DFT results

Within PET-OMat-S (machine-learned potential), YCoAl5 (P4/mmm) is found to have a bulk modulus K of 91 GPa. Within PBEsol, $\mathrm{Au_{Cd}}$ (site 1 of 7) in Cd$_{7}$HgSe$_{7}$Te (P3m1, #156) (1 in 21) (remark: doubtful) is found to have a total spin magnetic moment of the cell of 0.216 μ_B and a largest on-site spin moment of 0.036 μ_B. Within r²SCAN+rVV10, BaIrP(110) surface (Cmce, #64) (9.1 Å film) (remark: doubtful) is found to have a WF of 2.9 eV. Within PBEsol, $\mathrm{V_{La}}$ (q = 0) (site 4 of 5) in MgLa$_{14}$Bi (P4/mmm, #123) (32-atom cell, from the pure elements) is found to have an E$_{form}$ of 1.6 eV. $\mathrm{Pd_{Cu}}$ in delafossite copper indium oxide (R-3m, #166) (1 in 7) was studied in mBJ, where its total spin magnetic moment of the cell equals 1 μ_B and its largest on-site spin moment equals 0.546 μ_B. Within rSCAN, TaCrP (P-62m, #189) is found to have a theoretical bandgap of 0.0 eV. A neutral Au vacancy (site 2 of 4) in PdAu7Ag4 (P-1) (24-atom cell) was studied in SOGGA, where its density of states within about 0.4 eV of the Fermi energy equals 0.303 states/eV per atom. Within PBEsol, a (10-10) film of Ti6SnSb2 (about 12 Å thick (on the ordered crystal's own axes), with Hf for the outermost Ti) is found to have a mean nearest-neighbour distance of 2.741 Å, a thickness between the outermost atoms of 10.90 Å and a nearest-neighbor distance between a substituted site and the rest of the film of 2.904 Å.